Simulation summary

1. (001)-oriented CaCs2F4 surface (I4/mmm), 7.4 Å thick: r²SCAN ionization potential 6.31 eV
2. Ga2S3, atomically thin sheet: GGA-PBEsol ionization potential 6.59 eV